MnCu$_2$Zn$_6$(001) (space group C2/m), t$_{film}$ = 11.3 Å | MACE-MPA-0 (machine-learned potential) (remark: not the ground state) | surface formation energy: 1.00 J/m2